## CrIr3 (Pm-3m)
DFT-r2SCAN results
CIELAB lightness L*: 85
a* value: -2
color parameter b*: -2
C*: 3

## trigonal Cs$_3$NaZn$_2$Cl$_8$ (P$\bar{3}$m1, #164)
r2SCAN+rVV10 results
principal EFG component V$_{zz}$ at the Na site: -0.27 ×10²¹ V/m²
EFG asymmetry parameter η at the Na site: 0.00
magnitude of C$_Q$(Na): 0.677 MHz
highest Na NQR frequency: 0.339 MHz
principal EFG component V$_{zz}$ at the Zn site: -3.54 ×10²¹ V/m²
EFG asymmetry parameter η at the Zn site: 0.00

## cubic Ti$_3$AgC (Pm$\bar{3}$m, #221)
DFT-r2SCAN results
orbital-resolved DOS at E$_F$ for Ti 3d (eV⁻¹ per Ti atom): 0.67
orbital-resolved DOS at E$_F$ for Ag 4d (eV⁻¹ per Ag atom): 0.13
orbital-resolved DOS at E$_F$ for C 2p (eV⁻¹ per C atom): 0.045

## orthorhombic SrRh$_3$Ge$_2$ (Imma, #74)
DFT-r2SCAN results
Rh 4d orbital occupancy per atom: 8.5
Rh 4d-band center vs. E$_F$ (occupied states): -2.39 eV
Ge 4s orbital occupancy per atom: 1.4
Ge 4s-band center vs. E$_F$ (occupied states): -9.38 eV
Ge 4p orbital occupancy per atom: 2.8
Ge 4p-band center vs. E$_F$ (occupied states): -3.73 eV

## trigonal BaSnTeO$_6$ (P312, #149)
DFT-r2SCAN results
Ba 5p orbital occupancy per atom: 5.9
occupied Ba 5p band center relative to the valence band maximum: -9.73 eV
Sn 5s orbital occupancy per atom: 0.7
occupied Sn 5s band center relative to the valence band maximum: -5.83 eV
Sn 5p orbital occupancy per atom: 0.9
occupied Sn 5p band center relative to the valence band maximum: -3.32 eV

## FeNi2AuN (P4/mmm, No. 123)
DFT-r2SCAN results
CIELAB lightness L*: 74
a* value: 2
color parameter b*: 2
C*: 3

## monoclinic AgCuSe$_2$ (C2/m, #12)
DFT-r2SCAN results
E$_{form}$: -0.14 eV atom⁻¹

## orthorhombic Sc$_3$AlO$_6$ (Cmc2$_1$, #36)
DFT-r2SCAN results
average QTAIM atomic volume of Sc: 8.4 Å³
average QTAIM atomic volume of Al: 3.6 Å³
average QTAIM atomic volume of O: 13.3 Å³

## Sc5RhIr4 (P4/mmm)
DFT-r2SCAN results
average QTAIM atomic volume of Sc: 9.5 Å³
average QTAIM atomic volume of Rh: 22.3 Å³
average QTAIM atomic volume of Ir: 23.9 Å³

## monoclinic NaCrSnS$_4$ (Pm, #6)
DFT-r2SCAN results
Cr 3d orbital occupancy per atom: 4.6
occupied Cr 3d band center relative to the valence band maximum: -1.77 eV
Sn 5s orbital occupancy per atom: 1.2
occupied Sn 5s band center relative to the valence band maximum: -7.75 eV
Sn 5p orbital occupancy per atom: 2.0
S 3p orbital occupancy per atom: 4.7

## orthorhombic MnTiO$_4$ (Cccm, #66)
r2SCAN+U shifted to the HSE06 gap results
a-axis refractive index at 589 nm: 2.41
refractive index n$_b$ at 589 nm: 2.47
refractive index at 589 nm for light polarized along c: 2.60

## rhombohedral Co$_3$B$_7$O$_{13}$I (R3c, #161)
r2SCAN+U results
site-averaged Co spin moment (incl. induced contributions): 3 μB

## PrRu2P2 (I4/mmm, No. 139)
DFT-r2SCAN results
interband contribution to ε$_2$ at 3 eV: 12
interband contribution to ε$_2$ at 5 eV: 10

## cubic Pd$_3$AuB (Pm$\bar{3}$m, #221)
DFT-r2SCAN results
minimum palladium–boron bond distance d$_{min}$: 2.08 angstrom
minimum palladium–gold bond distance d$_{min}$: 2.94 angstrom

## tetragonal Sr$_2$Pt$_4$InGe$_3$ (P$\bar{4}$m2, #115)
DFT-r2SCAN results
interband contribution to ε$_2$ at 0.5 eV: 74
interband contribution to ε$_2$ at 0.75 eV: 48
interband contribution to ε$_2$ at 1 eV: 39
interband contribution to ε$_2$ at 1.25 eV: 23
interband contribution to ε$_2$ at 1.5 eV: 17
interband contribution to ε$_2$ at 2 eV: 15

## Tl2VBr5Cl (I4mm)
r2SCAN+U+rVV10 results
magnitude of m$_s$(V) with SOC: 1.00 μB